Relaxed structures from a DFT study of Cr on Ga's site at the perfect basal screw dislocation in GaN (P63mc)

They can include metastable forms and reference structures, such as a clean host or a free molecule. Learned potentials proposed many of the starting structures, and made any amorphous part.

The defect in the dipole's cell (CrGa287N288, net moment 3 μB), relaxed in r2SCAN:
576
Lattice="16.6421 -15.5336 1.5917 16.5744 15.5336 -1.592 0 0 12.7345" pbc="T T T"
N 23.268 7.442 -0.686
Ga 10.364 8.089 -0.624
N 12.205 7.454 -0.473
Ga 21.432 8.091 -0.517
N 21.436 10.044 -0.494
Ga 12.206 10.674 -0.48
N 21.428 4.876 -0.412
Ga 12.219 5.502 -0.418
N 17.738 7.459 -0.408
Ga 15.898 8.092 -0.398
N 15.9 10.042 -0.397
Ga 17.739 10.68 -0.393
Ga 21.399 2.925 -0.262
N 15.904 4.866 -0.316
Ga 17.74 5.509 -0.328
N 17.735 12.631 -0.316
Ga 15.896 13.267 -0.288
N 12.204 2.263 -0.187
Ga 15.891 2.916 -0.152
N 17.723 2.275 -0.147
N 15.924 -0.318 0.128
Ga 17.751 0.327 0.096
N 21.416 -0.325 0.165
Ga 12.24 0.317 0.177
Ga 23.225 0.333 0.22
N 3.862 2.275 0.212
Ga 29.737 2.906 0.214
N 17.765 -2.904 0.311
Ga 15.926 -2.269 0.292
N 12.245 -2.92 0.387
Ga 21.448 -2.274 0.395
N 10.43 -0.325 0.376
N 25.995 2.242 0.36
Ga 10.413 -2.27 0.532
Ga 23.302 -4.855 0.641
N 23.282 -2.906 0.596
Ga 7.61 2.905 0.563
N 7.613 4.855 0.611
Ga 26.052 5.472 0.642
N 10.403 -5.503 0.656
N 27.008 -5.49 0.946
Ga 6.701 -4.85 0.94
Ga 24.204 8.079 0.886
N 6.691 -2.895 0.966
Ga 24.211 2.894 1.018
N 24.216 4.845 0.978
Ga 9.444 5.493 0.964
N 9.43 7.447 0.952
Ga 27.008 -2.262 1.075
N 20.501 7.461 1.09
Ga 13.134 8.09 1.126
N 13.137 10.039 1.114
Ga 20.505 10.678 1.115
N 28.843 -2.91 1.221
Ga 4.855 -2.272 1.178
N 9.393 2.248 1.242
N 13.146 4.861 1.197
Ga 20.501 5.513 1.181
N 14.974 7.455 1.193
Ga 18.662 8.095 1.177
N 18.664 10.045 1.189
Ga 14.976 10.677 1.197
N 26.989 -0.317 1.292
Ga 6.646 0.35 1.321
N 18.664 4.872 1.269
Ga 14.981 5.504 1.262
N 14.976 12.625 1.288
Ga 18.66 13.268 1.283
N 4.84 -0.32 1.395
N 20.469 2.276 1.373
Ga 13.135 2.913 1.395
Ga 18.644 2.922 1.423
N 32.538 -0.318 1.47
Ga 1.15 0.329 1.489
Ga 28.816 0.316 1.465
N 14.968 2.271 1.455
N 14.999 -13.264 1.738
N 18.675 -0.317 1.714
Ga 14.998 0.322 1.704
Ga 20.495 0.339 1.713
Ga 18.681 -12.612 1.759
N 13.175 -0.324 1.784
N 28.81 2.259 1.798
Ga 4.796 2.927 1.843
N 18.698 -10.662 1.916
Ga 15.012 -10.033 1.929
N 15.006 -2.911 1.901
Ga 18.686 -2.267 1.895
N 24.237 -0.316 1.898
N 13.177 -10.679 1.998
Ga 20.535 -10.021 2
N 15.007 -8.083 1.995
Ga 18.693 -7.439 2.007
N 18.695 -5.489 1.994
Ga 15.007 -4.861 1.991
N 20.524 -2.903 1.994
Ga 13.169 -2.273 1.952
Ga 9.446 0.319 1.959
N 6.592 2.243 2.027
Ga 26.968 2.848 1.979
N 20.533 -8.072 2.093
Ga 13.165 -7.453 2.066
N 13.17 -5.503 2.077
Ga 20.535 -4.855 2.062
N 9.465 -8.103 2.241
N 9.463 -2.908 2.166
Ga 24.218 -2.256 2.192
N 26.986 4.815 2.196
Ga 6.664 5.492 2.192
Ga 24.235 -7.444 2.298
N 24.24 -5.487 2.26
Ga 9.472 -4.859 2.26
N 7.634 -5.498 2.509
Ga 26.075 -4.844 2.526
Ga 7.641 -2.257 2.548
N 23.27 7.437 2.499
N 26.053 -2.883 2.629
N 10.388 4.853 2.596
Ga 23.275 5.482 2.583
Ga 10.365 8.089 2.557
N 23.204 2.259 2.739
N 12.206 7.453 2.71
Ga 21.434 8.089 2.667
N 21.437 10.042 2.69
Ga 12.212 10.672 2.702
N 3.923 -2.902 2.77
Ga 29.782 -2.266 2.836
N 7.689 -0.313 2.76
Ga 10.378 2.909 2.831
N 21.429 4.878 2.772
Ga 12.219 5.502 2.765
N 17.738 7.458 2.776
Ga 15.898 8.092 2.786
N 15.901 10.042 2.786
Ga 17.74 10.68 2.79
Cr 25.955 0.229 2.948
Ga 21.401 2.931 2.924
N 15.905 4.866 2.867
Ga 17.741 5.509 2.856
N 17.737 12.631 2.868
Ga 15.899 13.268 2.896
N 29.794 -0.321 3.016
Ga 3.904 0.339 3.036
N 12.204 2.263 2.997
N 17.724 2.275 3.039
Ga 15.892 2.916 3.032
N 2.08 -0.316 3.055
Ga 31.615 0.324 3.079
N 17.759 -13.259 3.329
Ga 15.927 -12.618 3.341
N 15.926 -0.318 3.313
Ga 17.753 0.329 3.284
N 21.433 -0.318 3.354
Ga 12.24 0.317 3.361
Ga 23.224 0.366 3.354
N 3.863 2.275 3.395
Ga 29.746 2.915 3.393
N 15.939 -10.669 3.506
Ga 17.774 -10.025 3.513
N 17.765 -2.903 3.497
Ga 15.927 -2.268 3.476
N 21.464 -10.656 3.593
Ga 12.242 -10.049 3.613
N 17.771 -8.075 3.593
Ga 15.93 -7.443 3.585
N 15.932 -5.493 3.585
Ga 17.77 -4.854 3.576
N 12.245 -2.92 3.571
Ga 21.454 -2.27 3.584
N 10.43 -0.325 3.56
N 26.02 2.193 3.597
N 12.235 -8.095 3.664
Ga 21.465 -7.44 3.698
N 21.468 -5.487 3.671
Ga 12.242 -4.868 3.673
Ga 10.412 -2.27 3.716
Ga 7.61 2.905 3.746
Ga 10.397 -7.456 3.816
N 10.403 -5.503 3.839
Ga 23.305 -4.843 3.829
N 23.291 -2.886 3.791
N 7.613 4.855 3.794
Ga 26.054 5.481 3.821
N 23.302 -8.086 3.869
N 27.013 -5.491 4.125
Ga 6.701 -4.851 4.123
N 6.691 -2.895 4.15
Ga 9.444 5.494 4.147
N 9.431 7.447 4.134
Ga 24.203 8.081 4.068
Ga 24.225 2.885 4.225
N 24.225 4.839 4.164
Ga 27.039 -2.249 4.266
N 20.501 7.46 4.274
Ga 13.135 8.088 4.31
N 13.139 10.037 4.299
Ga 20.506 10.678 4.299
N 28.861 -2.915 4.401
Ga 4.855 -2.272 4.362
N 9.393 2.248 4.425
N 13.146 4.861 4.381
Ga 14.982 5.504 4.446
Ga 20.502 5.512 4.367
N 14.975 7.454 4.377
Ga 18.662 8.095 4.361
N 18.665 10.045 4.373
Ga 14.978 10.676 4.381
N 27.11 -0.304 4.473
Ga 6.645 0.351 4.504
N 18.665 4.872 4.453
N 14.98 12.625 4.472
Ga 18.66 13.267 4.468
N 4.839 -0.32 4.579
Ga 28.893 0.333 4.637
N 14.968 2.271 4.639
N 20.474 2.276 4.556
Ga 13.135 2.913 4.579
Ga 18.648 2.922 4.608
N 32.543 -0.316 4.654
Ga 1.154 0.329 4.673
N 15.006 -13.261 4.92
Ga 18.682 -12.611 4.941
N 18.687 -0.315 4.899
Ga 14.999 0.322 4.888
Ga 20.511 0.341 4.906
N 13.175 -0.323 4.968
N 28.832 2.275 4.986
Ga 4.796 2.927 5.027
N 18.699 -10.661 5.099
Ga 15.015 -10.03 5.11
N 15.006 -2.91 5.085
Ga 13.169 -2.273 5.136
Ga 18.689 -2.265 5.08
N 24.355 -0.297 5.117
Ga 9.445 0.319 5.143
N 13.181 -10.673 5.18
Ga 20.535 -10.02 5.183
N 15.008 -8.08 5.178
Ga 13.166 -7.452 5.246
Ga 18.694 -7.438 5.19
N 18.697 -5.488 5.177
Ga 15.007 -4.86 5.174
Ga 20.537 -4.853 5.246
N 20.527 -2.9 5.178
N 6.592 2.243 5.21
Ga 27 2.908 5.157
N 20.535 -8.07 5.276
N 13.17 -5.502 5.258
N 9.463 -2.908 5.349
N 9.465 -8.098 5.423
N 24.245 -5.487 5.442
Ga 9.472 -4.859 5.443
Ga 24.261 -2.249 5.383
N 26.999 4.85 5.377
Ga 6.664 5.492 5.375
Ga 24.237 -7.443 5.481
N 7.634 -5.497 5.693
Ga 26.083 -4.849 5.704
Ga 7.64 -2.257 5.731
N 23.27 7.439 5.681
Ga 10.366 8.087 5.741
N 26.077 -2.897 5.802
N 10.388 4.853 5.779
Ga 23.276 5.484 5.766
N 7.688 -0.313 5.943
N 23.21 2.243 5.926
Ga 12.219 5.502 5.949
N 12.206 7.452 5.894
Ga 21.434 8.09 5.851
N 21.437 10.043 5.874
Ga 12.212 10.671 5.886
N 3.923 -2.903 5.954
Ga 29.787 -2.267 6.023
Ga 26.1 0.336 6.045
Ga 10.377 2.909 6.014
N 21.433 4.874 5.956
Ga 17.741 5.508 6.04
N 17.738 7.458 5.959
Ga 15.898 8.092 5.97
N 15.901 10.041 5.971
Ga 17.74 10.68 5.974
Ga 21.409 2.924 6.109
N 15.905 4.865 6.051
N 17.737 12.63 6.052
Ga 15.899 13.266 6.082
N 2.081 -0.316 6.241
N 29.812 -0.321 6.212
Ga 3.904 0.339 6.221
N 12.204 2.263 6.18
N 17.725 2.275 6.22
Ga 15.893 2.916 6.215
Ga 31.628 0.325 6.272
N 17.762 -13.258 6.512
Ga 15.93 -12.617 6.525
N 15.929 -0.318 6.496
N 21.466 -0.318 6.535
Ga 12.239 0.317 6.544
Ga 17.757 0.328 6.466
Ga 23.278 0.349 6.573
N 3.863 2.275 6.579
Ga 29.757 2.918 6.584
N 15.939 -10.667 6.689
Ga 17.775 -10.024 6.696
N 17.767 -2.903 6.68
Ga 15.928 -2.268 6.659
N 10.43 -0.325 6.744
N 26.011 2.25 6.746
N 21.464 -10.656 6.776
Ga 12.256 -10.035 6.797
N 12.24 -8.085 6.848
N 17.772 -8.075 6.776
Ga 15.931 -7.442 6.769
N 15.933 -5.492 6.768
Ga 17.771 -4.853 6.76
N 12.245 -2.92 6.754
Ga 21.467 -2.269 6.765
Ga 21.466 -7.439 6.881
N 21.472 -5.486 6.854
Ga 12.243 -4.868 6.856
Ga 10.412 -2.27 6.899
Ga 7.61 2.904 6.929
Ga 10.399 -7.454 7
N 10.403 -5.502 7.022
Ga 23.311 -4.841 7.01
N 23.305 -2.883 6.968
N 7.613 4.854 6.977
Ga 26.053 5.488 7.006
N 23.303 -8.087 7.051
N 27.013 -5.494 7.309
Ga 6.701 -4.85 7.307
N 6.691 -2.894 7.333
N 24.222 4.849 7.35
Ga 9.443 5.493 7.331
N 9.431 7.446 7.318
Ga 24.202 8.083 7.252
Ga 27.028 -2.264 7.444
Ga 24.221 2.898 7.405
Ga 4.855 -2.271 7.546
Ga 20.502 5.511 7.549
N 20.501 7.46 7.457
Ga 13.134 8.088 7.494
Ga 18.662 8.095 7.544
N 13.137 10.036 7.483
Ga 20.505 10.679 7.483
N 28.858 -2.917 7.583
N 27.057 -0.324 7.629
N 9.393 2.248 7.609
N 13.146 4.861 7.564
N 18.665 4.871 7.636
Ga 14.981 5.504 7.63
N 14.975 7.454 7.561
N 18.664 10.045 7.557
Ga 14.975 10.676 7.565
Ga 6.645 0.351 7.689
N 20.473 2.273 7.737
N 14.975 12.625 7.657
Ga 18.659 13.267 7.653
N 4.839 -0.32 7.764
N 32.546 -0.318 7.846
Ga 28.866 0.321 7.811
N 14.968 2.271 7.821
Ga 13.135 2.913 7.762
Ga 18.648 2.92 7.79
Ga 1.155 0.329 7.861
N 15.014 -13.26 8.107
Ga 18.682 -12.611 8.126
N 18.692 -0.315 8.078
Ga 14.998 0.322 8.069
Ga 20.52 0.337 8.083
N 13.175 -0.323 8.151
N 28.821 2.266 8.163
Ga 4.796 2.926 8.211
N 18.699 -10.661 8.282
Ga 15.019 -10.029 8.296
N 15.007 -2.91 8.267
Ga 13.169 -2.273 8.319
Ga 18.693 -2.266 8.261
N 24.306 -0.309 8.345
Ga 9.445 0.319 8.326
Ga 26.992 2.908 8.335
N 13.185 -10.67 8.366
Ga 20.536 -10.02 8.366
N 15.01 -8.079 8.362
Ga 13.168 -7.448 8.432
Ga 18.695 -7.438 8.374
N 13.171 -5.499 8.443
N 18.698 -5.488 8.36
Ga 15.008 -4.859 8.358
Ga 20.538 -4.854 8.429
N 20.531 -2.901 8.357
N 6.591 2.243 8.394
N 20.535 -8.071 8.458
N 9.463 -2.908 8.533
N 9.465 -8.093 8.607
N 24.243 -5.49 8.626
Ga 9.472 -4.859 8.627
Ga 24.251 -2.252 8.578
N 26.998 4.851 8.559
Ga 6.664 5.49 8.559
Ga 24.236 -7.445 8.664
N 7.634 -5.495 8.876
Ga 26.08 -4.853 8.888
Ga 7.641 -2.257 8.915
N 23.269 7.442 8.865
Ga 10.365 8.086 8.925
N 26.07 -2.903 8.987
N 10.388 4.853 8.963
Ga 23.273 5.488 8.951
Ga 21.432 8.091 9.034
N 3.922 -2.902 9.138
N 7.688 -0.313 9.127
N 23.201 2.244 9.108
N 21.429 4.875 9.139
Ga 12.219 5.502 9.133
N 12.206 7.452 9.078
N 17.737 7.458 9.143
N 21.436 10.043 9.058
Ga 12.209 10.671 9.07
Ga 29.78 -2.27 9.206
Ga 26.056 0.319 9.217
Ga 10.378 2.908 9.198
N 15.904 4.865 9.234
Ga 17.74 5.508 9.222
Ga 15.897 8.092 9.153
N 15.899 10.042 9.155
Ga 17.738 10.681 9.158
N 17.733 12.631 9.236
Ga 21.403 2.925 9.292
Ga 15.893 13.267 9.266
N 2.079 -0.316 9.428
N 29.788 -0.323 9.39
Ga 3.903 0.339 9.406
N 12.204 2.263 9.364
N 17.723 2.274 9.402
Ga 15.891 2.915 9.398
Ga 31.612 0.323 9.453
Ga 17.756 0.327 9.644
N 17.764 -13.258 9.698
Ga 15.933 -12.617 9.712
N 15.927 -0.318 9.677
N 21.444 -0.321 9.725
Ga 12.24 0.317 9.728
Ga 15.928 -2.268 9.842
Ga 23.252 0.348 9.784
N 3.863 2.275 9.764
Ga 29.747 2.912 9.765
N 15.941 -10.667 9.874
Ga 17.776 -10.025 9.881
Ga 17.771 -4.854 9.942
N 12.245 -2.919 9.938
N 17.766 -2.904 9.86
Ga 21.459 -2.271 9.95
N 10.43 -0.325 9.927
N 26.001 2.246 9.916
N 21.464 -10.656 9.96
Ga 12.255 -10.033 9.981
N 12.24 -8.084 10.032
N 17.772 -8.075 9.959
Ga 15.932 -7.442 9.953
N 15.933 -5.493 9.952
N 21.468 -5.49 10.038
Ga 12.243 -4.867 10.04
Ga 21.465 -7.443 10.065
Ga 10.412 -2.27 10.083
Ga 7.61 2.905 10.113
N 23.302 -8.089 10.234
Ga 10.399 -7.452 10.184
N 10.404 -5.5 10.206
Ga 23.306 -4.848 10.194
N 23.295 -2.894 10.155
N 7.613 4.855 10.162
Ga 26.051 5.488 10.189
Ga 24.202 8.084 10.436
N 27.011 -5.496 10.494
Ga 6.701 -4.849 10.49
N 6.691 -2.894 10.517
N 24.22 4.85 10.532
Ga 9.444 5.492 10.515
N 9.431 7.446 10.503
Ga 27.019 -2.264 10.626
Ga 24.214 2.899 10.581
N 20.5 7.461 10.64
Ga 4.855 -2.271 10.729
N 13.146 4.861 10.748
Ga 20.5 5.512 10.732
N 14.974 7.455 10.745
Ga 13.133 8.089 10.678
Ga 18.661 8.095 10.728
N 13.135 10.038 10.668
N 18.664 10.045 10.74
Ga 14.973 10.677 10.749
Ga 20.505 10.679 10.666
N 28.851 -2.917 10.768
N 27.034 -0.323 10.808
N 9.393 2.248 10.793
N 18.663 4.872 10.82
Ga 14.981 5.504 10.813
N 14.969 12.627 10.841
Ga 18.659 13.268 10.835
N 4.84 -0.32 10.947
Ga 6.646 0.351 10.872
N 20.465 2.274 10.92
Ga 13.135 2.913 10.946
N 32.532 -0.318 11.03
Ga 1.146 0.328 11.045
Ga 28.844 0.318 10.994
N 14.968 2.271 11.005
Ga 18.643 2.922 10.973
N 15.006 -13.262 11.288
Ga 18.682 -12.612 11.312
N 13.175 -0.324 11.334
N 18.676 -0.317 11.262
Ga 14.999 0.322 11.253
Ga 20.498 0.337 11.265
N 28.812 2.263 11.344
Ga 18.687 -2.267 11.444
Ga 4.796 2.927 11.395
N 13.182 -10.674 11.549
N 18.698 -10.662 11.468
Ga 15.017 -10.031 11.48
N 15.009 -8.081 11.546
N 18.694 -5.49 11.544
Ga 15.008 -4.86 11.542
N 15.007 -2.91 11.45
N 20.523 -2.906 11.539
Ga 13.169 -2.273 11.502
N 24.286 -0.315 11.521
Ga 9.446 0.319 11.51
Ga 26.983 2.902 11.513
Ga 20.535 -10.021 11.551
N 20.534 -8.073 11.642
Ga 13.168 -7.449 11.617
Ga 18.694 -7.44 11.558
N 13.171 -5.5 11.627
Ga 20.534 -4.857 11.611
N 6.592 2.243 11.578
N 9.463 -2.908 11.717
N 26.995 4.846 11.74
Ga 6.664 5.491 11.744
N 9.464 -8.093 11.79
Ga 24.235 -7.449 11.848
N 24.241 -5.495 11.809
Ga 9.472 -4.859 11.811
Ga 24.24 -2.256 11.758
N 7.634 -5.495 12.06
Ga 26.076 -4.854 12.072
Ga 7.641 -2.257 12.099
N 10.388 4.853 12.148
Ga 23.271 5.488 12.133
N 26.061 -2.903 12.172
N 3.922 -2.902 12.321
N 7.689 -0.313 12.311
N 23.192 2.238 12.287
Ga 29.771 -2.268 12.39
Ga 26.029 0.314 12.413
Ga 10.378 2.909 12.382
N 2.079 -0.316 12.608
N 29.763 -0.321 12.58
Ga 3.903 0.339 12.588
Ga 31.595 0.321 12.64
N 17.758 -13.259 12.881
Ga 15.926 -12.62 12.896
N 15.938 -10.67 13.059
N 21.464 -10.656 13.144
Ga 17.773 -10.026 13.065
N 17.771 -8.076 13.144
Ga 15.93 -7.444 13.137
N 15.932 -5.494 13.136
Ga 17.77 -4.855 13.127
Ga 12.252 -10.038 13.164
N 12.239 -8.087 13.215
Ga 21.463 -7.444 13.249
N 21.463 -5.493 13.222
Ga 12.242 -4.869 13.225
N 23.302 -8.088 13.42
Ga 10.398 -7.457 13.37
